First-principles data

Task: estimate the r²SCAN result for the vanadium indium fluoride VIn2F4 (I4/mmm).
Answer: electronic DOS in a window of about ±0.2 eV centered on the Fermi energy 0.548 states/eV per atom, spin polarization P close to the Fermi level 58.33 %, C11 1.13 GPa, C12 -29.81 GPa, C13 23.39 GPa and C33 63.95 GPa